First-principles data

Task: estimate the GGA-PBE result for KScNb2O6 [P4/mmm] (at 15 GPa).
Answer: electronic density of states near the Fermi level (within about 0.2 eV) 0.462 states/eV per atom

Q: What does r²SCAN give for ordered Hf1.5Zr1.5O [C2]?
A: The electronic density of states near the Fermi level (within about 0.2 eV) is 0.572 states/eV per atom.

Task: estimate the GGA-PBEsol result for Mn2NCl [P3m1].
Answer: electronic density of states near the Fermi level (within about 0.2 eV) 0.802 states/eV per atom, average Fermi velocity 1.862 10⁵ m/s, spin polarization near the Fermi level 63.21 % and max. atomic spin moment m_s 2.931 μB

Task: estimate the r²SCAN result for SrNi2Ag3 [P6/mmm] (-0.5% biaxial strain in the (0001) plane) (remark: doubtful).
Answer: electronic density of states near the Fermi level (within about 0.2 eV) 0.490 states/eV per atom

Task: estimate the GGA-PBE result for LaIr3Pb2 [P6/mmm].
Answer: electronic density of states near the Fermi level (within about 0.2 eV) 0.531 states/eV per atom

Q: What does GGA-PBE give for HfZrVO6 [P3m1]?
A: The electronic density of states near the Fermi level (within about 0.2 eV) is 0.339 states/eV per atom, the spin polarization near the Fermi level is 100 % and the max. atomic spin moment m_s is 1.064 μB.

Task: estimate the LDA (VWN) result for Ru2MnPt3Ni2 [Cmmm].
Answer: electronic density of states near the Fermi level (within about 0.2 eV) 1.521 states/eV per atom, spin polarization near the Fermi level 0.09 % and max. atomic spin moment m_s 2.384 μB

Q: What does BLYP give for ZrSi3C2Ge2 [R3m] (at 12 GPa)?
A: The electronic density of states near the Fermi level (within about 0.2 eV) is 0.342 states/eV per atom.

Q: What does SCAN give for LiIrAl2 [Fm-3m]?
A: The electronic density of states near the Fermi level (within about 0.2 eV) is 0.364 states/eV per atom and the average Fermi velocity is 8.269 10⁵ m/s.

Q: What does r²SCAN+rVV10 give for Nb2CN [Pmc21] (at 4.5 GPa)?
A: The electronic density of states near the Fermi level (within about 0.2 eV) is 0.566 states/eV per atom.

Task: estimate the rev-vdW-DF2 result for TaGe [R-3m].
Answer: electronic density of states near the Fermi level (within about 0.2 eV) 0.737 states/eV per atom and average Fermi velocity 4.916 10⁵ m/s

Q: What does SCAN give for Al2Rh [P4/mmm]?
A: The electronic density of states near the Fermi level (within about 0.2 eV) is 0.392 states/eV per atom and the average Fermi velocity is 7.755 10⁵ m/s.

Task: estimate the SCAN result for PtSeTe [P3m1].
Answer: electronic density of states near the Fermi level (within about 0.2 eV) 0.281 states/eV per atom and average Fermi velocity 4.995 10⁵ m/s

Q: What does GGA-PBEsol give for WSiC2 [P3m1] (+2.4% biaxial strain in the (10-10) plane)?
A: The electronic density of states near the Fermi level (within about 0.2 eV) is 0.358 states/eV per atom.

Q: What does LDA give for a sheet of vanadium disulfide (VS2) (-0.75% uniaxial strain along a shortest lattice vector)?
A: The electronic density of states near the Fermi level (within about 0.2 eV) is 0.946 states/eV per atom and the max. atomic spin moment m_s is 0.000 μB.

Task: estimate the r²SCAN+rVV10 result for La2FeAlO6 [P4/mmm].
Answer: electronic density of states near the Fermi level (within about 0.2 eV) 0.236 states/eV per atom and spin polarization near the Fermi level -53.75 %